formula  space group  case  functional  remark  softest optical mode frequency at q = 0 (negative if unstable) [1/cm]
Al₇Cu₆Ni  P2/m  -  MACE-MPA-0 (machine-learned potential)  doubtful: it relaxed to a cell whose proportions differ from the given one's by over 8%  38.89
Co₂CuNiSn₄  C2/m  -  DFT-PBEsol  -  89.52
La₂O₂Sb₂TiZn  P4̄m2  -  SevenNet-l3i5 (machine-learned potential)  -  42.46
ordered ZnS₀.₅Te₀.₅  R3m  -  DFT-PBEsol  -  48.65
Bi₂C₄K₆O₁₆S  Fd3̄  -  DFT-PBEsol  -  -190.2
FePt2Ni4  C2/m  -  PET-OMat-S (machine-learned potential)  -  94.70
Au₂Cs₄PSb  Amm2  -  PET-OMat-S+D3(BJ) (machine-learned potential)  -  30.50
willemite-type GeO₄Zn₂  -  -3% [0001] uniaxial strain, lateral dimensions fixed  hybrid DFT (HSE06)  -  66.57
B1 NpS  -  (001) in-plane biaxial strain of +0.8%  SevenNet-0 (machine-learned potential)  -  197.2
Co₂Ga₄Sc  R3̄m  -  MACE-MPA-0 (machine-learned potential)  -  104.7
Cd3Hg2ZnS6  P3m1  -  DFT-PBEsol  -  21.23
Ir₄RuSi₅  Cmmm  -  PET-OMat-S (machine-learned potential)  -  -58.30
CrIr₂Ni₉  P4/mmm  -  hybrid DFT (HSE06)  doubtful  -299.9
CGe  P3m1  -  GFN1-xTB (tight binding)  -  87.41
MgPb₂Te₄Zn  Pmmm  -  SevenNet-0 (machine-learned potential)  -  -87.63
AlMn₄W  F4̄3m  -  hybrid DFT (HSE06)  doubtful  -93.65
O₈S₂TlV  C2/m  -  PET-OMat-S (machine-learned potential)  -  30.15
Ba2PtHgN  P4/mmm  -  MACE-MPA-0 (machine-learned potential)  -  10.21
AsLaRb  Imm2  -  PET-OMat-S (machine-learned potential)  -  -55.46
Sn3Pt2S7Se3  P3m1  -  PET-MAD-S 1.6+D3(BJ) (machine-learned potential)  -  15.90
C5H5BrNO4Re  P-1  at 3 GPa  rVV10  -  31.55
C₁₀H₆S₂  P1̄  at p = 2 GPa  r2SCAN+D3(BJ)  -  50.10
Si5Ge3Sn2  Cm  -  SevenNet-0 (machine-learned potential)  -  48.13
In₃ScTi₂  Cmmm  -  PET-MAD-S 1.6 (machine-learned potential)  -  110.9